compound & symmetry & case & theory & remark & result \\
\hline
monoclinic ZrO$_2$ & - & Ba$_\text{Zr}$, spin-polarized, total moment 1 μB at charge state +1 and 0 μB at charge state 0 & r2SCAN + one-dimensional multiphonon theory with HSE06 coupling & the same atoms are lower as another defect; the host also self-traps holes; from an extrapolated curve; such values missed their lab check badly, and real capture can be far faster & hole-capture cross section of the 0 charge state at 300 K, direct multiphonon process 4.4e-16 cm² \\
diamond cubic Si & - & Al$_\text{Si}$-Te$_\text{Si}$, spin-polarized, total moment 0 μB at charge state +1 and 1 μB at charge state 0 & HSE06 + one-dimensional multiphonon theory & depends on the cell's size; other routes probably dominate; near or past the s-wave limit, so it only shows fast capture; such values missed their lab check badly, and real capture can be far faster & electron capture cross-section σ$_n$ at 300 K via direct multiphonon emission, defect charge q = +1 before capture 2.8e-13 cm²; electron capture cross-section σ$_n$ at 150 K via direct multiphonon emission, defect charge q = +1 before capture 3.5e-13 cm²; electron capture cross-section σ$_n$ at 450 K via direct multiphonon emission, defect charge q = +1 before capture 2.5e-13 cm²; C$_n$ (300 K, direct multiphonon capture, defect charge q = +1 before capture) 5.8e-06 cm³/s; apparent activation energy for thermally activated electron capture, from σ$_n$(T) near 300 K, capture at charge +1 -0.01 eV \\
wurtzite GaN & P63mc & interstitial Ta, net spin 0 μB at charge +5 and 1 μB at charge +4 & r2SCAN + one-dimensional multiphonon theory with HSE06 coupling & the same atoms are lower as another defect; an unsure charge correction; from an extrapolated curve; other routes probably dominate; such values missed their lab check badly, and real capture can be far faster & electron capture cross-section σ$_n$ at 300 K via direct multiphonon emission, defect charge q = +5 before capture 1.4e-20 cm² \\
monoclinic InGaZnO$_4$ & P2/m & Sn$_\text{In}$-V$_\text{Zn}$, cation-ordered structure, In site coordinated by 6 O, average distance 2.19 Å, total magnetic moment 1 μB for q = 0 and 0 μB for q = -1 & HISS + one-dimensional multiphonon theory with HSE06 coupling & one charge is never the lowest (negative U); near or past the s-wave limit, so it only shows fast capture; such values missed their lab check badly, and real capture can be far faster & hole-capture cross section of the -1 charge state at 300 K, direct multiphonon process 8.1e-14 cm² \\
A-type La$_2$O$_3$ & - & F$_\text{O}$, at the O site with 6 La neighbors (average distance 2.73 Å), spin moment 1 μB in the 0 charge state and 0 μB in the -1 charge state, with the -1 charge state in a metastable structure & HISS + one-dimensional multiphonon theory with HSE06 coupling & such values missed their lab check badly, and real capture can be far faster & electron capture cross-section σ$_n$ at 300 K via direct multiphonon emission, defect charge q = 0 before capture 1.1e-15 cm² \\
baddeleyite-type HfO$_2$ & - & V$_\text{Hf}$-V$_\text{O}$, at the O site with 3 Hf neighbors (average distance 2.08 Å), spin moment 0 μB in the -2 charge state and 1 μB in the -3 charge state, with the -2 charge state in a metastable structure & HISS + one-dimensional multiphonon theory with HSE06 coupling & such values missed their lab check badly, and real capture can be far faster & electron capture cross-section σ$_n$ at 300 K via direct multiphonon emission, defect charge q = -2 before capture 5.4e-19 cm² \\
β-Si$_3$N$_4$ & P6$_3$/m & Mg$_\text{Si}$-Si$_\text{N}$, 3-fold Si-coordinated N site, mean distance 1.74 Å, total magnetic moment 1 μB for q = -2 and 0 μB for q = -3 & HSE06 + one-dimensional multiphonon theory & the pair isn't bound at some charges; the repulsion is overstated; depends on where the coupling is taken; such values missed their lab check badly, and real capture can be far faster & electron capture cross-section σ$_n$ at 300 K via direct multiphonon emission, defect charge q = -2 before capture 3.1e-19 cm²; electron capture cross-section σ$_n$ at 150 K via direct multiphonon emission, defect charge q = -2 before capture 8.2e-21 cm²; electron capture cross-section σ$_n$ at 450 K via direct multiphonon emission, defect charge q = -2 before capture 1.8e-18 cm²; C$_n$ (300 K, direct multiphonon capture, defect charge q = -2 before capture) 4.3e-12 cm³/s; apparent activation energy for thermally activated electron capture, from σ$_n$(T) near 300 K, capture at charge -2 0.12 eV \\
alpha-Al$_2$O$_3$ & - & Pt$_\text{Al}$, spin-polarized, total moment 1 μB at charge state +2 and 0 μB at charge state +1 & DD-r2SCAN + one-dimensional multiphonon theory with HSE06 coupling & such values missed their lab check badly, and real capture can be far faster & hole-capture cross section of the +1 charge state at 300 K, direct multiphonon process 1.5e-17 cm² \\
bixbyite In$_2$O$_3$ & - & Cd$_\text{In}$, 6-fold O-coordinated In site, mean distance 2.19 Å, total magnetic moment 1 μB for q = 0 and 0 μB for q = -1 & r2SCAN + one-dimensional multiphonon theory with HSE06 coupling & other routes probably dominate; such values missed their lab check badly, and real capture can be far faster & electron capture cross-section σ$_n$ at 300 K via direct multiphonon emission, defect charge q = 0 before capture 1.9e-21 cm² \\
rutile (TiO$_2$) & - & V$_\text{Ti}$, spin-polarized, total moment 1 μB at charge state -3 and 0 μB at charge state -4 & HISS + one-dimensional multiphonon theory with HSE06 coupling & one charge is never the lowest (negative U); depends on the cell's size; the host also self-traps holes; from an extrapolated curve; other routes probably dominate; such values missed their lab check badly, and real capture can be far faster & hole-capture cross section of the -4 charge state at 300 K, direct multiphonon process 4.4e-15 cm² \\
beta-Ga$_2$O$_3$ & C2/m & Pd$_\text{Ga}$, 6-fold O-coordinated Ga site, mean distance 2.00 Å, total magnetic moment 0 μB for q = +1 and 1 μB for q = 0 & DD-r2SCAN + one-dimensional multiphonon theory with HSE06 coupling & the host also self-traps holes; such values missed their lab check badly, and real capture can be far faster & hole-capture cross section of the 0 charge state at 300 K, direct multiphonon process 5.3e-21 cm² \\
ordered Hf$_{0.5}$Zr$_{0.5}$O$_2$ & Pc & Si$_\text{Hf}$, spin-polarized, total moment 0 μB at charge state 0 and 1 μB at charge state -1, not the lowest-energy structure but a metastable one at charge state -1 & HSE06 + one-dimensional multiphonon theory & it has rearranged away from the named sites; from an extrapolated curve; such values missed their lab check badly, and real capture can be far faster & electron capture cross-section σ$_n$ at 300 K via direct multiphonon emission, defect charge q = 0 before capture 7.5e-16 cm²; electron capture cross-section σ$_n$ at 150 K via direct multiphonon emission, defect charge q = 0 before capture 3.7e-16 cm²; electron capture cross-section σ$_n$ at 450 K via direct multiphonon emission, defect charge q = 0 before capture 1.2e-15 cm²; C$_n$ (300 K, direct multiphonon capture, defect charge q = 0 before capture) 6.5e-09 cm³/s; apparent activation energy for thermally activated electron capture, from σ$_n$(T) near 300 K, capture at charge 0 0.03 eV \\
3C-SiC & - & Fe$_\text{Si}$, spin-polarized, total moment 4 μB at charge state 0 and 5 μB at charge state -1 & r2SCAN + one-dimensional multiphonon theory with HSE06 coupling & other routes probably dominate; such values missed their lab check badly, and real capture can be far faster & electron capture cross-section σ$_n$ at 300 K via direct multiphonon emission, defect charge q = 0 before capture 3.6e-17 cm² \\
cubic GaAs & - & N$_\text{As}$-V$_\text{As}$, spin-polarized, total moment 0 μB at charge state +3 and 1 μB at charge state +2 & DD-r2SCAN + one-dimensional multiphonon theory with HSE06 coupling & one charge is never the lowest (negative U); depends on where the coupling is taken; such values missed their lab check badly, and real capture can be far faster & hole-capture cross section of the +2 charge state at 300 K, direct multiphonon process 3.4e-18 cm² \\
tetragonal SrTiO3 & I4/mcm & Pd on Ti's site, net spin 0 μB at charge 0 and 1 μB at charge -1 & HISS + one-dimensional multiphonon theory with HSE06 coupling & depends on the cell's size; may include a distortion of the host itself; from an extrapolated curve; such values missed their lab check badly, and real capture can be far faster & electron capture cross-section σ$_n$ at 300 K via direct multiphonon emission, defect charge q = 0 before capture 4.1e-16 cm² \\
Ge-I & - & C$_\text{Ge}$-N$_\text{Ge}$, spin-polarized, total moment 0 μB at charge state -1 and 1 μB at charge state -2, not the lowest-energy structure but a metastable one at charge state -1 & HSE06 + one-dimensional multiphonon theory & it has rearranged away from the named sites; one charge is never the lowest (negative U); depends on the cell's size; other routes probably dominate; such values missed their lab check badly, and real capture can be far faster & electron capture cross-section σ$_n$ at 300 K via direct multiphonon emission, defect charge q = -1 before capture 7.8e-18 cm²; electron capture cross-section σ$_n$ at 150 K via direct multiphonon emission, defect charge q = -1 before capture 8.8e-20 cm²; electron capture cross-section σ$_n$ at 450 K via direct multiphonon emission, defect charge q = -1 before capture 4.4e-17 cm²; C$_n$ (300 K, direct multiphonon capture, defect charge q = -1 before capture) 2e-10 cm³/s; apparent activation energy for thermally activated electron capture, from σ$_n$(T) near 300 K, capture at charge -1 0.13 eV \\
wurtzite AlN & - & Ga$_\text{Al}$-V$_\text{Al}$, spin-polarized, total moment 2 μB at charge state -1 and 1 μB at charge state -2 & DD-r2SCAN + one-dimensional multiphonon theory with HSE06 coupling & from an extrapolated curve; other routes probably dominate; such values missed their lab check badly, and real capture can be far faster & hole-capture cross section of the -2 charge state at 300 K, direct multiphonon process 9.5e-24 cm² \\